Calculated properties

* RuScSr2O6 in R-3, no. 148, neutral Sr vacancy (VSr), 30-atom cell: PBEsol (remark: not the ground state; doubtful: the moment doesn't fit the electron count, so bands are partly filled on this k-mesh) electronic density of states near the Fermi level (within about 0.4 eV) 0.356 states/eV per atom, near-EF spin polarization 16.57 %, net spin magnetisation per cell 3.209 μB, largest atomic spin magnetic moment 1.333 μB
* ZnHf2 in I4/mmm, no. 139, substitutional Ti impurity at the Hf site (TiHf), 1 in 18: r2SCAN+SOC electronic density of states near the Fermi level (within about 0.4 eV) 0.650 states/eV per atom
* Sc6GeTe5 in C2/m, no. 12: HSE06 electronic density of states near the Fermi level (within about 0.4 eV) 0.436 states/eV per atom
* Ni3CoHf2Si4 in P-4m2, no. 115, neutral Ni on the Hf site (NiHf), 40-atom cell: PBEsol electronic density of states near the Fermi level (within about 0.4 eV) 0.616 states/eV per atom, net spin magnetisation per cell 0.000 μB, largest atomic spin magnetic moment 0.000 μB
* Sc9SbGe6 in P1, no. 1, middle pair: r²SCAN electronic density of states near the Fermi level (within about 0.4 eV) 0.583 states/eV per atom, defect pairing energy (negative when pairing is favourable) -0.920 eV
* Co11Ir3 in P-6m2, no. 187: r²SCAN electronic density of states near the Fermi level (within about 0.4 eV) 0.907 states/eV per atom, near-EF spin polarization -49.67 %, GH 99.06 GPa, Young's modulus (Voigt–Reuss–Hill average) 261.8 GPa, stiffness matrix element C11 392.2 GPa, stiffness matrix element C12 209.1 GPa
* Cu2LaP2 in Fmmm, no. 69: mBEEF electronic density of states near the Fermi level (within about 0.4 eV) 0.363 states/eV per atom
* Sn3Ru2Ti3 in P-62m, no. 189, neutral Ru on the Ti site (RuTi), 24-atom cell: PBEsol electronic density of states near the Fermi level (within about 0.4 eV) 0.651 states/eV per atom